DFT results

CaNi2O4 in P2/c | r²SCAN+U | elastic modulus c46: 10.0 GPa
IrSr2Si2 in #12 | r2SCAN | unscreened plasma frequency: 2.71 eV | Fermi velocity v_F (rms): 4.41 ×10⁵ m/s | ρλ: 31.2 ×10⁻¹⁶ Ω m² | lowest Drude plasma frequency: 1.79 eV | max. plasma freq.: 3.57 eV | figure of merit ρλ along the optimal transport axis: 18.2 ×10⁻¹⁶ Ω m²
EuSr3N2Cl2 in #8 | r2SCAN | volume: 22.6 Å³ per atom
SrZnSbI in R-3m | r²SCAN+rVV10 | average atomic basin volume of strontium from Bader analysis: 20.1 Å³ | average atomic basin volume of zinc from Bader analysis: 18.2 Å³ | average atomic basin volume of antimony from Bader analysis: 39.8 Å³ | average atomic basin volume of iodine from Bader analysis: 53.7 Å³